Simulation summary

Task: estimate the HSE06 on r²SCAN geometries result for an O atom (bonded to 2 In and 2 Ga; 3.37 Å from the defect) at interstitial H (charge +1; as a hydroxyl; nearest metals Ga at 2.3 Å, In at 2.6 Å, In at 2.6 Å, Ga at 2.7 Å and Ga at 2.7 Å) in amorphous In-Ga oxide (In:Ga = 1:2) (remark: such values missed their lab check; a learned potential made the glass).
Answer: nuclear quadrupole coupling constant C_Q of ¹⁷O 2.67 MHz

Q: What does r²SCAN with semicore states give for an O atom (bonded to 2 In and 1 Zn at 1.97 to 2.15 Å) in a-InGaZnO (In:Ga:Zn = 2:1:3) (melt-quench model no. 4, without defects) (remark: such values missed their lab check; a learned potential made the glass)?
A: The nuclear quadrupole coupling constant C_Q of ¹⁷O is 3.01 MHz.

Task: estimate the LAK on r²SCAN geometries result for an O atom (bonded to 2 Ga and 1 Zn at 1.81 to 1.98 Å) in a-InGaZnO (In:Ga:Zn = 2:1:2) (melt-quench model no. 5, without defects) (remark: such values missed their lab check; a learned potential made the glass; the sign means little, as η is near 1).
Answer: nuclear quadrupole coupling constant C_Q of ¹⁷O -4.37 MHz

Task: estimate the r2SCAN result for an O atom (bonded to 1 Ga and 3 Zn; 3.26 Å from the defect) at interstitial H (charge -1; as a hydroxyl; nearest metals Zn at 2.6 Å, Zn at 2.6 Å, Zn at 2.6 Å, Ga at 2.7 Å and Zn at 2.7 Å) in a-InGaZnO (In:Ga:Zn = 1:3:6) (remark: such values missed their lab check; a learned potential made the glass; metals trap two of the electrons, and in HSE06 such forms are almost never as stable as charge +1; includes a lasting rearrangement of the glass).
Answer: nuclear quadrupole coupling constant C_Q of ¹⁷O 1.18 MHz and quadrupole asymmetry parameter η 0.75

Task: estimate the HSE06 on r²SCAN geometries result for an O atom (bonded to 1 Ga and 2 Zn; 2.69 Å from the defect) at an O vacancy (charge 0; the missing O was bonded to 2 Ga and 1 Zn; nearest metals Ga at 1.3 Å, Ga at 1.5 Å, Zn at 2.6 Å, Zn at 3.1 Å and Zn at 3.1 Å) in amorphous Ga-Zn oxide (Ga:Zn = 1:5) (remark: such values missed their lab check; a learned potential made the glass).
Answer: nuclear quadrupole coupling constant C_Q of ¹⁷O 5.04 MHz

Task: estimate the r2SCAN result for an O atom (bonded to 3 Ga; 3.59 Å from the defect) at interstitial H (charge +1; as a hydroxyl; nearest metals Ga at 2.3 Å, Ga at 2.5 Å, In at 2.5 Å, Ga at 2.6 Å and Ga at 3.0 Å) in In-Ga-O in the amorphous phase (In:Ga at. ratio 1:5) (remark: such values missed their lab check; a learned potential made the glass).
Answer: nuclear quadrupole coupling constant C_Q of ¹⁷O 5.11 MHz and quadrupole asymmetry parameter η 0.05

Q: What does HSE06 on r²SCAN geometries give for an O atom (bonded to 4 Zn; to 3 Zn without the defect; 2.83 Å from the defect) at two interstitial H from a split H2 (charge 0; as one H on metal and a hydroxyl; the metals nearest to either H are Zn at 1.6 Å, Zn at 2.3 Å, Zn at 2.4 Å, Zn at 2.4 Å and Zn at 2.6 Å) in In-Zn-O in the amorphous phase (In:Zn at. ratio 1:3) (remark: such values missed their lab check; a learned potential made the glass)?
A: The nuclear quadrupole coupling constant C_Q of ¹⁷O is 3.06 MHz.

Task: estimate the LAK on r²SCAN geometries result for an O atom (bonded to 2 In and 1 Ga; 3.18 Å from the defect) at interstitial H (charge -1; as H on metal; nearest metals Zn at 1.6 Å, In at 2.4 Å, Ga at 2.9 Å, In at 3.0 Å and In at 3.0 Å) in amorphous In-Ga-Zn oxide (In:Ga:Zn = 4:1:1) (remark: such values missed their lab check; a learned potential made the glass; usually not the lowest form at this charge).
Answer: nuclear quadrupole coupling constant C_Q of ¹⁷O 3.27 MHz